a-InGaZnO4 cooled at a rate of 270 × 10¹² K/s, O atom (bonded to 1 In, 1 Ga and 2 Zn; to 1 In, 1 Ga and 1 Zn without the defect; 3.51 Å from the defect) at an O vacancy (charge +2; the missing O was bonded to 1 In, 1 Ga and 1 Zn; nearest metals In at 1.9 Å, Zn at 2.0 Å, Ga at 2.5 Å, Ga at 3.1 Å and Ga at 3.3 Å) by r²SCAN (remark: such values missed their lab check; a learned potential made the glass) → quadrupole coupling C_Q of ¹⁷O -3.43 MHz, field-gradient asymmetry η 0.72